Calculations on CsRbSnCl$_6$ (space group No. 216) with HSE06 yield a calculated width of the largest electronic gap close to E$_F$ of 3.915 eV and a calculated gap between the highest occupied and lowest unoccupied levels of 3.915 eV.

With HSE06, we obtain for a (110) film of AlP (about 10 Å thick) an electron affinity χ of 4.55 eV.

Calculations on a sheet of Bi$_2$Te$_3$ (space group No. 166) (2 layers) with r2SCAN+D3(BJ) yield an E$_{vac}$ − E$_{VBM}$ of 5.09 eV. Experiment gives Bi2Te3 (R-3m) an ionisation energy of 5.3 eV (photoemission threshold).

Calculations on the (110) surface of BNbO4 (space group I41/amd) (8.8 Å film) with HSE06@PBE yield an electron affinity χ of 4.33 eV.

With PBE, we obtain for Ru$_2$Al$_3$ (space group No. 139) a DOS within ~0.4 eV of E$_F$ of 0.318 states/eV per atom.

With r²SCAN, we obtain for the (001) surface of Pt3Ag2 (space group C2/m) (13.5 Å film) an E$_{surf}$ of 1.33 J/m^2.

With r2SCAN+rVV10, we obtain for the neutral $\mathrm{H_{i}}$ defect in ordered SnGe$_{0.5}$Si$_{1.5}$N$_4$ (space group No. 6) (28-atom cell) a net μ$_{spin}$ per cell of 1 Bohr magnetons and a highest spin magnetic moment among all atomic sites of 0.164 Bohr magnetons.

With r2SCAN+D3(BJ), we obtain for an ultrathin sheet of aluminum chloride (AlCl3) (space group C2/m, #12) (2 ML) a calculated bandgap energy of 6.08 eV.